* gas-phase formation of Y(SiH3)Cl2 and HCl from YCl3 and SiH4 by silylation: ωB97M-V//ωB97X-D3(BJ) (remark: not checked against measurements; the saddle lies below the separated products) activation enthalpy at 298 K relative to the separated reactants on the singlet surface 165.2 kJ mol⁻¹